Simulation summary

[r²SCAN + transition-state theory] interstitial H in amorphous In-Si oxide (In:Si = 5:1), 155-atom sample no. 5 (remark: a learned potential made the glass; not checked against measurements): ratio of proton to deuteron diffusivity at 100 °C = 4.2, ratio of proton to deuteron diffusivity at 200 °C = 2.8, ratio of proton to deuteron diffusivity at 300 °C = 2.2, ratio of proton to deuteron diffusivity at 400 °C = 1.9
[r²SCAN + transition-state theory] H interstitial in amorphous In-Mg-O (In:Mg = 5:1), 145-atom sample no. 6 (remark: a learned potential made the glass; not checked against measurements): ratio of proton to deuteron diffusivity at 100 °C = 2.2, ratio of proton to deuteron diffusivity at 200 °C = 1.9, ratio of proton to deuteron diffusivity at 300 °C = 1.8, ratio of proton to deuteron diffusivity at 400 °C = 1.6